{"formula": "Ni4Al (001) surface", "sg": "Imma", "case": "5.9 Å film", "xc": "r²SCAN", "WF [eV]": 4.31}
{"formula": "SnAs", "case": "P atom occupying an As lattice site in a sheet, 1 in 18", "xc": "HSE", "calculated largest gap near E_F [eV]": 1.849, "calculated energy of the lowest unoccupied state relative to the highest occupied state [eV]": 1.849}